{"compound": "Ba2LaSbO6", "space_group": "R-3, No. 148", "system": "shear strain of +1.5% between the [1-100] and [11-20] directions", "method": "HSE06@PBE", "remark": "doubtful: the k-points may have missed a band edge, or a crossing of bands", "calculated bandgap energy [eV]": 5.92}
{"compound": "CsKWF6", "space_group": "I-4m2", "method": "WC", "cell volume per atom [A^3/atom]": 19.2}